First-principles data

HSE12s+SOC run on GaGeSb (space group P-3m1, no. 164) finished: atomic volume = 27.1 A^3/atom